DFT results

When neptunium iron carbide (NpFeC2) in Amm2 is calculated with DFT-r2SCAN, the zz component of the Fe electric-field-gradient tensor in its principal axis system is 8.74 ×10²¹ V/m², the iron electric field gradient (EFG) asymmetry parameter is 0.69, the zz component of the C electric-field-gradient tensor in its principal axis system is 1.72 ×10²¹ V/m² and the carbon electric field gradient (EFG) asymmetry parameter is 0.92. When K2HfI2Br4 in I4/mmm is calculated with r2SCAN+rVV10, the zz component of the K electric-field-gradient tensor in its principal axis system is 0.45 ×10²¹ V/m², the potassium electric field gradient (EFG) asymmetry parameter is 0.00, the K quadrupolar coupling constant CQ (absolute value) is 0.663 MHz, the highest zero-field quadrupole resonance frequency of the K nuclei is 0.332 MHz, the zz component of the Hf electric-field-gradient tensor in its principal axis system is 14.8 ×10²¹ V/m² and the hafnium electric field gradient (EFG) asymmetry parameter is 0.00. When AuCu3-type PrSn3 is calculated with DFT-r2SCAN, the zz component of the Pr electric-field-gradient tensor in its principal axis system is 0.00 ×10²¹ V/m², the zz component of the Sn electric-field-gradient tensor in its principal axis system is 16.1 ×10²¹ V/m² and the tin electric field gradient (EFG) asymmetry parameter is 0.00. We ran DFT-r2SCAN on barium calcium tantalum oxide (Ba5Ca2Ta3O15) in I4/m and found that its zz component of the Ca electric-field-gradient tensor in its principal axis system is 1.43 ×10²¹ V/m², its calcium electric field gradient (EFG) asymmetry parameter is 0.30, its Ca quadrupolar coupling constant CQ (absolute value) is 1.41 MHz and its highest zero-field quadrupole resonance frequency of the Ca nuclei is 0.299 MHz. We ran r2SCAN+U on FeCrO4F in C2/c and found that its zz component of the Fe electric-field-gradient tensor in its principal axis system is 1.80 ×10²¹ V/m², its iron electric field gradient (EFG) asymmetry parameter is 0.57, its zz component of the Cr electric-field-gradient tensor in its principal axis system is -1.43 ×10²¹ V/m², its chromium electric field gradient (EFG) asymmetry parameter is 0.71, its Cr quadrupolar coupling constant CQ (absolute value) is 5.20 MHz and its highest zero-field quadrupole resonance frequency of the Cr nuclei is 2.81 MHz. When the Sc-Co-Sn compound ScCo2Sn in P6_3/mmc is calculated with DFT-r2SCAN, the zz component of the Sc electric-field-gradient tensor in its principal axis system is 5.59 ×10²¹ V/m², the scandium electric field gradient (EFG) asymmetry parameter is 0.10, the Sc quadrupolar coupling constant CQ (absolute value) is 29.7 MHz, the highest zero-field quadrupole resonance frequency of the Sc nuclei is 6.37 MHz, the zz component of the Co electric-field-gradient tensor in its principal axis system is 1.57 ×10²¹ V/m² and the cobalt electric field gradient (EFG) asymmetry parameter is 0.86. We ran r2SCAN+rVV10 on C15H12BrN3O in P-1 and found that its zz component of the O electric-field-gradient tensor in its principal axis system is -18.0 ×10²¹ V/m², its oxygen electric field gradient (EFG) asymmetry parameter is 0.31, its O quadrupolar coupling constant CQ (absolute value) is 11.1 MHz, its highest zero-field quadrupole resonance frequency of the O nuclei is 3.28 MHz, its zz component of the Br electric-field-gradient tensor in its principal axis system is 71.9 ×10²¹ V/m² and its bromine electric field gradient (EFG) asymmetry parameter is 0.11. We ran DFT-r2SCAN on YGeSe in I4/mmm and found that its zz component of the Se electric-field-gradient tensor in its principal axis system is -3.77 ×10²¹ V/m² and its selenium electric field gradient (EFG) asymmetry parameter is 0.00. We ran r2SCAN+rVV10 on ordered Mg0.5Zn0.5Te in P-4m2 and found that its zz component of the Mg electric-field-gradient tensor in its principal axis system is -0.35 ×10²¹ V/m², its magnesium electric field gradient (EFG) asymmetry parameter is 0.00, its Mg quadrupolar coupling constant CQ (absolute value) is 1.70 MHz, its highest zero-field quadrupole resonance frequency of the Mg nuclei is 0.511 MHz, its zz component of the Zn electric-field-gradient tensor in its principal axis system is 0.63 ×10²¹ V/m² and its zinc electric field gradient (EFG) asymmetry parameter is 0.00. When Ba2InSn3 in Cm is calculated with DFT-r2SCAN, the zz component of the In electric-field-gradient tensor in its principal axis system is 1.86 ×10²¹ V/m², the indium electric field gradient (EFG) asymmetry parameter is 0.74, the In quadrupolar coupling constant CQ (absolute value) is 34.7 MHz and the highest zero-field quadrupole resonance frequency of the In nuclei is 5.52 MHz. When Y2Mn12GaGe11 in P6mm is calculated with DFT-r2SCAN, the zz component of the Ga electric-field-gradient tensor in its principal axis system is -3.16 ×10²¹ V/m², the gallium electric field gradient (EFG) asymmetry parameter is 0.00, the Ga quadrupolar coupling constant CQ (absolute value) is 13.1 MHz and the highest zero-field quadrupole resonance frequency of the Ga nuclei is 6.54 MHz. When NiSn4 in Fddd is calculated with DFT-r2SCAN, the zz component of the Ni electric-field-gradient tensor in its principal axis system is -1.30 ×10²¹ V/m², the nickel electric field gradient (EFG) asymmetry parameter is 0.83, the Ni quadrupolar coupling constant CQ (absolute value) is 5.09 MHz, the highest zero-field quadrupole resonance frequency of the Ni nuclei is 2.82 MHz, the zz component of the Sn electric-field-gradient tensor in its principal axis system is -11.0 ×10²¹ V/m² and the tin electric field gradient (EFG) asymmetry parameter is 0.55. We ran DFT-r2SCAN on the La-Ru-Rh-In compound La6RuRhIn2 in R-3 and found that its zz component of the La electric-field-gradient tensor in its principal axis system is 7.78 ×10²¹ V/m², its lanthanum electric field gradient (EFG) asymmetry parameter is 0.37, its La quadrupolar coupling constant CQ (absolute value) is 38.7 MHz, its highest zero-field quadrupole resonance frequency of the La nuclei is 8.18 MHz, its zz component of the Ru electric-field-gradient tensor in its principal axis system is 0.92 ×10²¹ V/m² and its ruthenium electric field gradient (EFG) asymmetry parameter is 0.00. We ran DFT-r2SCAN on Ca2UHfN4 in P2/m and found that its zz component of the Hf electric-field-gradient tensor in its principal axis system is -12.8 ×10²¹ V/m², its hafnium electric field gradient (EFG) asymmetry parameter is 0.81, its Hf quadrupolar coupling constant CQ (absolute value) is 1043 MHz and its highest zero-field quadrupole resonance frequency of the Hf nuclei is 208 MHz. We ran DFT-r2SCAN on Sr2TiO3F2 in P4/nmm and found that its zz component of the Ti electric-field-gradient tensor in its principal axis system is 3.26 ×10²¹ V/m², its titanium electric field gradient (EFG) asymmetry parameter is 0.00, its Ti quadrupolar coupling constant CQ (absolute value) is 19.4 MHz and its highest zero-field quadrupole resonance frequency of the Ti nuclei is 4.17 MHz. When the Dy-Ag-Sn compound Dy3Ag4Sn4 in Immm is calculated with DFT-r2SCAN, the zz component of the Ag electric-field-gradient tensor in its principal axis system is -3.09 ×10²¹ V/m² and the silver electric field gradient (EFG) asymmetry parameter is 0.32.